Simulation summary

α-quartz SiO2 (P3221), F on O's site next to P on Si's site, charge -2, atom: F with 1 Si at 1.71 Å, part of the defect by r2SCAN meta-GGA => ground-state q_Bader(F) -0.88 e
3C-SiC (F-43m), B on C's site, 3C polytype, charge +1, spin 1, about C3v symmetry by PBEsol on HSE06 geometries (remark: such values missed their lab check; the ground state is unsure; not corrected for spin contamination) => spin-spin contribution to the zero-field splitting D 2011 MHz, magnitude of the transverse zero-field splitting from dipolar spin-spin coupling alone 0.00 MHz